compound  space group  system  functional  remark  result
N on O's site in amorphous InGaZnO4 of low density (5.53 g/cm³)  -  at an O site originally bonded to Ga at 1.86 Å, Zn at 1.96 Å, In at 2.11 Å, Fermi level at the conduction band minimum, against ½N2 and ½O2  r2SCAN  a learned potential made the glass; not checked against measurements, and a related check on crystals missed; one site in one model  formation energy in charge state +1 5.22 eV; formation energy in charge state -1 3.81 eV
CuAl2  I4/mcm  (112) surface, outer planes as cut: Al/Al/Al2Cu2/Al at depths of 0.0/0.8/1.4/2.1 Å, axes: 6.0 × 6.0 × 4.9 Å  optB88-vdW//rev-vdW-DF2  not checked against measurements  WF 4.31 eV
rocksalt-structured Al0.67Sc0.33N with substitutional La at a cation fraction of 4.17%  -  zero external stress, random alloy modelled by one Al30Sc16La2N48 SQS  r2SCAN  not checked against measurements  a lattice parameter 4.294 Å
the reaction SiH3Cl* → SiH3* + Cl* on Mo(111)  -  -  r²SCAN+rVV10//rev-vdW-DF2  not checked against measurements  reaction energy relative to isolated adsorbed species, without coadsorbate interactions -2.35 eV
SiO2 in a low-density amorphous state  -  one He atom, TS geometry at one supercell's bottleneck, centred 3.31 Å from the nearest atom of the empty host, with a closest He–O contact of 3.30 Å  r²SCAN+rVV10  the glass is a bond-switching model; the top is approximate, as no saddle converged  Bader topological charge of He 0.00 e; maximum host-atom displacement 0.01 Å; glass strain energy 0.00 eV
clean (111) surface of rhodium  -  S atom (bonded to H and C, and to 2 Rh of the surface) of intact adsorbed BuSH, adsorbate coverage of 1.01 per nm²  PBEsol ΔSCF on r²SCAN+rVV10 geometries  its lab check passed, but had no case like this; at best metastable, as a reacted form is lower  EB(S 2p3/2) (EF = 0, calibrated to one experimental line) 163.96 eV
reaction of adsorbed N,N'-dimethylacetamidinate with adsorbed HCOOH to give adsorbed N,N'-dimethylacetamidine and adsorbed HCOO on Ru(10-15)  -  HMe-amd: N,N'-dimethylacetamidine, Me-amd: N,N'-dimethylacetamidinate  harmonic transition-state theory on optB88-vdW//rev-vdW-DF2  the same calculation in rev-vdW-DF2 missed its lab check on barriers  base-10 logarithm of the per-site forward rate constant in s⁻¹ at 200 °C and unit coverages 7.5; base-10 logarithm of the per-site forward rate constant in s⁻¹ at 300 °C and unit coverages 8.5; base-10 logarithm of the per-site forward rate constant in s⁻¹ at 400 °C and unit coverages 9.2; log10 of the backward rate constant in site⁻¹ s⁻¹ at 300 °C and unit coverages 2.5
amorphous oxide with a metal composition of In:Ga:Zn = 10:1:1  -  O atom (bonded to 4 In; 3.61 Å from the defect) at an O vacancy holding one H (charge -1; as H on metal; the missing O was bonded to 4 In; nearest metals In at 1.7 Å, In at 1.9 Å, In at 2.2 Å, In at 3.1 Å and In at 3.7 Å)  r2SCAN  such values missed their lab check; a learned potential made the glass; it may ionize in a larger cell; metals trap two of the electrons, and in HSE06 such forms are almost never as stable as charge +1  C_Q(¹⁷O) -0.83 MHz; electric-field-gradient (EFG) asymmetry η 0.78
MgO  Fm-3m  B on Mg's site next to B on Mg's site, in its lowest form at each charge  HSE06  the supercell may bias an open shell's anisotropy; not checked against measurements  ε(0/-1) − E_VBM at ΔV/V = -1.5% (hydrostatic) 6.421 eV; ε(0/-1) − E_VBM at ΔV/V = +1.5% (hydrostatic) 6.177 eV; defect level (0/-1) above Ev with -2% biaxial strain in the (001) plane, in the energetically preferred orientation 6.082 eV; defect level (0/-1) above Ev with +2% biaxial strain in the (001) plane, in the energetically preferred orientation 5.878 eV; ε(0/-1) − E_VBM for the lowest-energy orientation under [110] uniaxial stress at -1% strain 6.232 eV; ε(0/-1) − E_VBM for the lowest-energy orientation under [110] uniaxial stress at +1% strain 6.243 eV
bare W(110)  -  reaction Hf(NMe2)4 → Hf(NMe2)3* + NMe2* (Hf(NMe2)4 = tetrakis(dimethylamido)hafnium) at a full inhibitor layer of hexanethiol (bound by HexSH → C6H13S* + ½ H2; 6.1 per nm²), less one molecule per cell,, 1.48 nm² cell, gas at 10 Pa  transition-state theory on optB88-vdW//r²SCAN+rVV10  not checked against measurements; from a constrained structure, not a true saddle; the reference layer relaxed to a lower form; with estimated vibrations  log10 of the surface reaction rate constant relative to the adsorbed state, k in s⁻¹, T = 250 °C -63.4
surface reaction CH3CH2CH_ads → CH3CH2C_ads + H_ads on TiN(100), N/Ti termination  -  -  optB88-vdW//rev-vdW-DF2  not checked against measurements  reaction energy relative to isolated adsorbed species, without coadsorbate interactions 0.72 eV
vacancy-compensated Zn-doped Pca2₁ Hf0.5Zr0.5O2, Zn on 3.12% of cation sites and vacancies on 1.56% of O sites  -  zero external stress, random alloy modelled by one Zr16Hf15ZnO63 SQS  LDA  not checked against measurements  a lattice parameter 5.190 Å; b-axis lattice parameter 4.995 Å; c-axis lattice parameter 5.027 Å
gas-phase protolysis Si(CH3)3(N(CH3)2) + HCl → SiCl(CH3)2(N(CH3)2) + CH4  -  -  PW6B95-D3(BJ)//ωB97X-D3(BJ)  -  ΔrH(298 K) -126.8 kJ mol⁻¹
O vacancy with added H near the interface of amorphous HfO2 on monolayer WSe2  -  d_int = 2.0 Å (in a-HfO2, from interface #1)  r²SCAN+rVV10  one site in one model; the defect moves or rebonds away from this site; includes a wider rearrangement of the stack; a lower structure may be missing; not checked against measurements  binding energy (positive if bound) relative to a free H atom (Fermi level at mid-gap of monolayer WSe2) 2.87 eV; binding energy (positive if bound) relative to a free H atom (Fermi level at the CBM of monolayer WSe2) 3.58 eV
zinc oxide  -  Pd at the Zn position (Pd_Zn), net magnetization 2 μB (q = +2), 3 μB (q = +1)  r2SCAN  a lower electronic state was found; one vibration describes it poorly; one charge would lose its carrier to a band; from an extrapolated curve; such values missed their lab check  Huang–Rhys factor on the q = +2 potential energy surface, starting from the q = +1 structure 31
gas-phase dissociative electron attachment e⁻ + PhNHMe → Ph⁻ + NHMe  -  parent molecule: N-methylaniline  ωB97M-V//ωB97X-D3(BJ)  not checked against measurements  thermodynamic threshold energy at 0 K 3.18 eV
substrate-free HfO2 film with a thickness of 5 cation layers, cut parallel to the (011) plane of the polar Pca21 crystal  -  bulk polarization along c, pristine surfaces  r²SCAN+rVV10  not checked against measurements; includes the effect of the field from its faces' net charge  half the slab's total excess 2D stress along the 5.22 Å lattice vector (tensile positive) -0.59 N/m; half the slab's total excess 2D stress perpendicular to the 5.22 Å lattice vector (tensile positive) 3.69 N/m; per-face excess shear stress magnitude along the 5.22 Å cell vector 1.44 N/m
unpassivated a-Al2O3 surface  -  reaction HfCl4 → HfCl3* + Cl* (dissociative adsorption), lateral cell size 1.11 nm²  RPBE//r²SCAN+rVV10  not checked against measurements; one patch of a glass that a learned potential made  adsorption energy prior to reaction (negative values indicate binding) -1.56 eV; reaction energy relative to the separated reactants -1.65 eV
slab of Si(110) whose top-layer atoms are each capped with one H  -  etch step (*Si)(*SiH)2SiH + HCl(g) → (*SiH)2SiHCl + *SiH (HCl breaking the Si-Si back bond), 1.25 nm² slab model  RPBE//r²SCAN+rVV10  r2SCAN+rVV10 missed its lab check on barriers  Ea (from the adsorbed state) 2.51 eV; transition-state energy minus the sum of the isolated reactant energies 2.55 eV; backward barrier 2.53 eV; overall barrier height (largest energy of any state relative to any preceding state) 2.55 eV
hexagonal silicon carbide  P6_3mc, hexagonal  Ni_i at the 30° C-core Shockley partial in the basal plane, 4H polytype, Burgers vector 1/3⟨1-100⟩, line along ⟨11-20⟩, glide plane (0001), core structure: glide set, with its core atoms paired along the line, one defect per 12.3 Å of line  HSE06 on r²SCAN geometries  the same calculation in r2SCAN missed its lab check in Si; the core shifts or is rebuilt, so it depends on the defects' spacing  defect–dislocation binding energy for q = 0, positive for attraction 1.71 eV; defect–dislocation binding energy for q = +1, positive for attraction 1.51 eV
the gas-phase dissociative electron attachment e⁻ + AsH2(OiPr) → AsH(OiPr) + H⁻  -  -  B2GP-PLYP-D3(BJ)//ωB97X-D3(BJ)  not checked against measurements  thermodynamic threshold energy at 0 K 2.33 eV
surface reaction CH3CCH_ads → CH3CC_ads + H_ads on IrAl(110), Al/Ir termination  -  -  rev-vdW-DF2  not checked against measurements  reaction energy relative to isolated adsorbed species, without coadsorbate interactions 0.51 eV
cubic nickel monoaluminide  Pm-3m, cubic  S bound to the Ni vacancy, S coordinated by 8 Al and 6 Ni  PBEsol on rescaled r²SCAN geometries  not checked against measurements  binding energy of interstitial sulfur to the vacancy excluding ZPE (positive for attraction) 2.65 eV; Eb(S–vacancy) for interstitial S (positive = bound, incl. r²SCAN ZPE) 2.69 eV
amorphous Si3N4 with 4.3 NH2 and 4.3 NH per nm²  -  MoO2Cl2 adsorbed on a full inhibitor layer of pinacolborane (bound by HBpin + H* → BC6H12O2* + H2; 1.7 per nm²), 1.16 nm² cell  r²SCAN+rVV10  not checked against measurements; one patch of a glass that a learned potential made; the slab has a lower form  energy of molecular adsorption, with negative values meaning bound -0.91 eV